[DFT (r2SCAN)] LiLaTi2Te6 (Cmc2_1): modulus of rigidity (G) = 16 GPa, E-modulus = 42 GPa
[DFT (r2SCAN)] Pr4TmPb3Ge (Cmc2_1): modulus of rigidity (G) = 21 GPa, E-modulus = 55 GPa
[DFT (r2SCAN)] Ba3Ga2Ge4 (P-62m): modulus of rigidity (G) = 36 GPa, E-modulus = 86 GPa
[DFT (r2SCAN)] Zr6TiN6H2 (R3m): modulus of rigidity (G) = 135 GPa, E-modulus = 341 GPa